Simulation summary

* K₃Na₂AlGe₂S₈ (space group P1, #1): DFT-r2SCAN average volume per atom 26.0 A^3/atom
* NaAlSb₄ (space group Pnma, #62), temperature: 300: Boltzmann equation in PET-MAD, on a structure that the potential relaxed and DFT didn't average κ_L at 300 K (MLIP, BTE) 0.84 W/m-K, MLIP-BTE lattice thermal conductivity κ_L in the best-conducting direction at 300 K 1.57 W/m-K, lattice thermal conductivity along the least conductive direction at 300 K (BTE, machine-learned potential) 0.47 W/m-K, ratio of κ_L along the most conductive direction to that along the least conductive at 300 K (Boltzmann transport, ML interatomic potential) 3.35, orientation-averaged phonon thermal conductivity at 300 K excluding phonon-isotope scattering (BTE with MLIP force constants) 0.84 W/m-K, phonon ⟨Γ/ω⟩ at 300 K (MLIP, BTE) 3.41 %
* SrCu₂Ga (space group R-3m, #166), (10-17) facet: DFT-PBEsol work function φ 3.23 eV
* HgIn₂O₄ (space group Fd-3m, #227): r²SCAN+rVV10 mass density 8.30 g/cm^3, signed distance to the hull of all other phases (positive above) 25 meV/atom, cohesive energy 3.96 eV atom⁻¹
* LiGaAl2GeAs4 (space group R3m): DFT-r2SCAN shear elastic modulus 30 GPa, Young's modulus 77 GPa
* TiV₄C₅ (space group R-3m, #166): DFT-r2SCAN average volume per atom 9.1 A^3/atom
* BeV₄Se₈ (space group F-43m, #216): DFT-r2SCAN shear elastic modulus 45 GPa, Young's modulus 110 GPa
* BaO (space group P63/mmc): DFT-r2SCAN mass density 5.12 g/cm^3, signed distance to the hull of all other phases (positive above) 42 meV/atom, cohesive energy 5.16 eV atom⁻¹; vs experiment: BaO (Fm-3m): cohesive energy = 984 kJ/mol (heats of formation); BaO (rock salt, Fm-3m): density = 5.992 g/cm³ (298 K, X-ray density)
* Rb2ZnSnSe4 (space group I-42m): DD-r²SCANH with spin-orbit coupling DD-r2SCANH minimum direct gap minus fundamental gap 0.00 eV
* SrNd₃Te₄ (space group P6₃mc, #186): DFT-r2SCAN average volume per atom 33.4 A^3/atom
* RbTlO₂ (space group R-3m, #166): DFT-r2SCAN E_f -1.12 eV atom⁻¹
* CsMg₆Al₅Te₁₄ (space group P1, #1): DFT-r2SCAN E_f -0.88 eV atom⁻¹
* silver monoxide (AgO) (space group P4₂/mmc, #131), (101) facet: DFT-r2SCAN specific surface energy 0.57 J/m^2
* IrSbTe (space group P2₁3, #198), temperature: 300: Boltzmann equation in PET-MAD, on a structure that the potential relaxed and DFT didn't average κ_L at 300 K (MLIP, BTE) 16.97 W/m-K, MLIP-BTE lattice thermal conductivity κ_L in the best-conducting direction at 300 K 16.97 W/m-K, lattice thermal conductivity along the least conductive direction at 300 K (BTE, machine-learned potential) 16.97 W/m-K, ratio of κ_L along the most conductive direction to that along the least conductive at 300 K (Boltzmann transport, ML interatomic potential) 1.00, orientation-averaged phonon thermal conductivity at 300 K excluding phonon-isotope scattering (BTE with MLIP force constants) 17.47 W/m-K, phonon ⟨Γ/ω⟩ at 300 K (MLIP, BTE) 0.22 %
* SrPtAl₄Si₂ (space group P4/mmm, #123), (001) facet: DFT-r2SCAN specific surface energy 0.78 J/m^2
* Ag₂Bi₄WO₁₀ (space group Pc, #7), (30-1) facet: r²SCAN+rVV10 specific surface energy 0.82 J/m^2
* ZnBe4Te5 (space group I-4m2): DFT-r2SCAN average volume per atom 23.8 A^3/atom
* caesium magnesium fluoride (CsMgF₃) (space group P6₃/mmc, #194): DFT-HSE06 E_f -3.32 eV atom⁻¹
* BiScO₄ (space group Cmmm, #65), start: r²SCAN: GW (G₀W₀@r²SCAN) calculated VBM–CBM gap 1.93 eV
* LuGaO₃ (space group P6₃cm, #185): DFT-r2SCAN r2SCAN-BTE phonon thermal conductivity at 300 K, maximised over all directions 17.30 W/m-K
* AgIn₃Sb₂Te₂ (space group P-4m2, #115), (001) facet: DFT-r2SCAN specific surface energy 0.19 J/m^2
* Th₄CN₃ (space group Pm-3m, #221): r²SCAN, for the best-conducting or the mean polarisation (remark: above a zero of ε1 at 2.22 eV that is too damped to count) E_pl of the lowest plasmon mode (best-conducting or average polarization) 15.25 eV
* MgSb₂Se₂S₂ (space group Pnma, #62), (001) facet: DFT-r2SCAN specific surface energy 0.18 J/m^2
* SrMgBeAl₂N₄ (space group P2/m, #10): G0W0 with spin-orbit coupling calculated VBM–CBM gap 4.51 eV